Computed values

one C atom on free-standing graphene with a six-atom hole (one ring) whose 6 rim atoms each carry one H, at the transition state for passing through; r²SCAN+rVV10 (remark: changing places with one of the sheet's atoms may be far easier); distance from the sheet's mid-plane 1.49 Å; Bader charge of C 0.01 e; magnetic moment in the PAW sphere of C 0.00 μB; shortest distance from the guest C to the sheet's C 1.43 Å; largest displacement of an atom of the sheet 1.30 Å; deformation energy of the sheet 2.77 eV
single Pb adatom on suspended graphene containing a divacancy with its 4 edge atoms alternately replaced by N and O, transition-state structure for through-plane migration across the sheet; r²SCAN+rVV10; distance from the sheet's mid-plane 0.26 Å; Bader charge of Pb 1.27 e; Hirshfeld moment of Pb 0.00 μB; net spin moment 0.0 μB; shortest Pb-N distance 2.27 Å; shortest Pb-C distance 2.34 Å
single Si atom on free-standing monolayer 1H-WSe₂ with two Se vacancies, one per face, as close together as possible, at the TS for diffusion through the layer; r²SCAN+rVV10 (remark: bonds of the sheet break open); distance from the sheet's mid-plane 0.00 Å; Bader charge of Si 0.55 e; magnetic moment in the PAW sphere of Si 0.00 μB; shortest distance from the guest Si to the sheet's W 2.33 Å; largest displacement of an atom of the sheet 0.71 Å; deformation energy of the sheet 4.70 eV
one oxygen atom on suspended defect-free monolayer 1H-WSe₂, at the TS for diffusion through the layer; r²SCAN+rVV10 (remark: the highest hop lies on one face, not in the crossing); distance from the sheet's mid-plane 2.82 Å; Bader charge of O -0.96 e; magnetic moment in the PAW sphere of O 0.00 μB; shortest distance from the guest O to the sheet's Se 1.71 Å; largest displacement of an atom of the sheet 0.49 Å; deformation energy of the sheet 0.90 eV
one He atom on free-standing pristine monolayer 1H-MoSe2, in its physisorption well; r²SCAN+rVV10; distance from the sheet's mid-plane 5.21 Å; Bader charge of He 0.00 e; shortest distance from the guest He to the sheet's Se 4.01 Å; largest displacement of an atom of the sheet 0.00 Å; net spin moment 0.00 μB
single Li adatom on free-standing monolayer h-BN with one B monovacancy under 4% biaxial tensile strain, transition-state structure for through-plane migration across the sheet; r²SCAN+rVV10; distance from the sheet's mid-plane 0.00 Å; Bader charge of Li 0.87 e; Hirshfeld moment of Li 0.07 μB; net spin moment 2 μB; shortest Li-N distance 1.81 Å; deformation energy of the sheet 0.13 eV
single Na atom on unsupported pristine trigonal-prismatic (1H) monolayer WSe₂ at 4% equibiaxial tensile strain, transition-state structure for through-plane migration across the sheet; r²SCAN+rVV10; distance from the sheet's mid-plane 0.06 Å; Bader charge of Na 0.79 e; Hirshfeld moment of Na 0.00 μB; net spin moment 1 μB; shortest Na-W distance 2.52 Å; shortest Na-Se distance 2.52 Å
individual V atom on a free-standing 1H-MoSe₂ membrane with a hole of one Mo atom and the six Se atoms bonded to it, adsorbed state, relaxed; r²SCAN+rVV10 (remark: this method missed its lab check); distance from the sheet's mid-plane 0.69 Å
one Br atom on free-standing pristine monolayer 1H-MoS2, where it lands; r²SCAN+rVV10; distance from the sheet's mid-plane 4.10 Å; Bader charge of Br -0.24 e; magnetic moment in the PAW sphere of Br 0.41 μB; shortest distance from the guest Br to the sheet's S 2.59 Å; largest displacement of an atom of the sheet 0.05 Å; net spin moment 1 μB
individual Zr atom on a free-standing 1H-MoSe₂ membrane with a hole of one Mo atom and the six Se atoms bonded to it, transition-state structure for through-plane migration across the sheet; r²SCAN+rVV10; distance from the sheet's mid-plane 0.01 Å; Bader charge of Zr 1.71 e; Hirshfeld moment of Zr 0.01 μB; net spin moment 2 μB; shortest Zr-Se distance 2.73 Å; shortest Zr-Mo distance 3.21 Å
V adatom on free-standing graphene with a F-passivated six-atom pore (one ring missing), one F on each of the 6 rim atoms, transition-state structure for through-plane migration across the sheet; r²SCAN+rVV10; distance from the sheet's mid-plane 1.40 Å; Bader charge of V 1.24 e; Hirshfeld moment of V 2.87 μB; net spin moment 3 μB; shortest V-F distance 1.94 Å; shortest V-C distance 2.01 Å